rev-vdW-DF2 predicts that the reaction Rh(CH2CHCH2)(CO)2(g) + 2 N2O(g) → Rh(s) + CO2(g) + C2H2(g) + 2 CO(g) + 3/2 H2(g) + 2 N2(g) (remark: this method missed its lab check, putting depositions too far uphill) has a reaction energy (electronic) of -1.09 eV, a ΔG at 200 °C with each gas at 1 bar of -4.53 eV, a ΔG at 300 °C with each gas at 1 bar of -5.14 eV and a ΔG at 400 °C with each gas at 1 bar of -5.75 eV.

CCSD(T)//PBE0-D3(BJ) gives the gas-phase reaction Al(C2H5)Cl2 → AlHCl2 + C2H4 (remark: the same calculation in ωB97M-V missed its lab check) a 298 K enthalpy of reaction of 123.7 kJ mol⁻¹.

HSE06-D3(BJ)//r2SCAN+rVV10 gives the reaction [C5HF6O2]* + MoCl5 → Cl* + [C5HF6O2]MoCl4 at a full inhibitor layer of hexafluoroacetylacetone (enol) (bound by Hhfac + NH2* → C5HO2F6* + NH3; 1.7 per nm²), less one molecule per cell, on a-Si₃N₄ with 4.3 NH₂/nm² and 4.3 NH/nm² (in-plane cell area 1.16 nm²) (remark: not checked against measurements; its edge-sharing tetrahedra may be unusually reactive; one patch of a glass that a learned potential made; other bonds change too; the slab has a lower form) an energy of the separated products relative to the separated reactants of -0.15 eV.

PBEsol ΔSCF on r2SCAN+rVV10 geometries gives a C atom (bonded to 3 H and 2 Al) of intact adsorbed Al2Me6 on α-cristobalite SiO₂(101) surface with 4.9 single silanol groups per nm² (surface concentration Γ = 0.61 nm⁻²) (remark: its lab check passed, but had no case like this; partly dissociated, with a bond stretched by over 18%) a C 1s binding energy (referenced to the vacuum level of the adsorbate-free surface, calibrated to one measured line) of 289.41 eV.

rev-vdW-DF2 predicts that O3 adsorbed on Ir(111) precovered with 1.2 (MeCp) per nm² (1.61 nm² cell) (remark: an adsorbed state may be short-lived; it may split as it lands) has a total net Bader charge summed over the adsorbate atoms of -0.92 e, an adsorption-induced work function change of 0.14 eV and a maximum harmonic vibrational wavenumber of the adsorbate of 730 cm⁻¹.

ωB97M-V/C-PCM//B3LYP-D4 predicts that the reaction Si(SiH₃)₂(OH)-SiH₃ + HF₂⁻ (Si-Si cleavage, aqueous, Si cluster model) (extra explicit waters: 6, etchant: 1 M, mechanism: associative) (remark: this method missed its lab check) has a Gibbs energy of activation at 25 °C taken as the largest increase from the reactants or any preceding minimum of 81.5 kJ mol⁻¹ and a common logarithm of the transition-state theory (TST) rate per bond per second in 1 molar etchant at 25 °C of -1.5.

ωB97X-D3(BJ) predicts that gaseous cyclohexanone⁺ (doublet, cation of: cyclohexanone) has a Hirshfeld charge of the oxygen atom of 0.06 e, a Hirshfeld charge on the C atom not bonded to H of 0.26 e, a lowest net charge of one CH₂ group from Hirshfeld population analysis of 0.08 e, a highest q_Hirshfeld among the CH₂ groups of 0.19 e, a Hirshfeld spin density on O of 0.59 and a Hirshfeld spin population ρ_s of the C center without bonds to H of 0.08.

Measurements on Ru (P63/mmc) find an electron–phonon coupling constant of 0.38 (by McMillan's formula). RPBE gives ruthenium (remark: not checked against measurements) an electron-phonon coupling constant λ of 0.467, an electron–phonon transport coupling parameter λ_tr for current along a of 0.495, a λ_tr,c of 0.469 and an Allen-Dynes logarithmic average phonon frequency of 22.5 meV.

r2SCAN+rVV10 predicts that a full inhibitor layer of imidazole (bound by imidazole → C3H3N2* + ½ H2) on pristine Cu(111) (in-plane cell area 1.48 nm², areal density of 6.1 molecules/nm²) has a workfunction of 2.21 eV.

PBEsol on rescaled r2SCAN geometries (VASP) predicts that substitutional Sb on the Ga sublattice at an anti-phase boundary on (110) in gallium antimonide (F4̄3m, cubic) (charge q = 0, vs. the same site in the bulk crystal) (remark: not checked against measurements; the reference site may not be converged) has a segregation energy at a site with 1 gallium and 3 antimony neighbours, 1.0 Å from the fault centre of -0.157 eV and a relative energy of the site adjacent to 4 antimony atoms at a distance of 3.3 Å from the middle of the fault of -0.072 eV.

one-shot HSE06 on r2SCAN+rVV10 orbitals and geometries predicts that an unsupported 6-cation-layer HfO₂ (1̄11) slab cleaved from the monoclinic P21/c phase (2×1 in-plane supercell, unpassivated) (remark: not checked against measurements) has a γ_surf (mean of both faces) of 1.13 J m-2 and a total energy relative to the bulk m-phase (P21/c) of 255.7 meV per cation.

r2SCAN predicts that an O atom (bonded to 1 Ga and 2 Zn; to 1 In, 1 Ga and 2 Zn without the defect; 3.34 Å from the defect) at an O vacancy holding one H (charge +1; as H on metal; the missing O was bonded to 2 Ga and 1 Zn; nearest metals Zn at 2.2 Å, Ga at 2.2 Å, Ga at 2.4 Å, Zn at 2.8 Å and Ga at 3.2 Å) in glassy InGaZnO₄ (remark: such values missed their lab check; a learned potential made the glass) has a ¹⁷O quadrupolar coupling constant C_Q of 5.34 MHz and an EFG asymmetry parameter η of 0.63.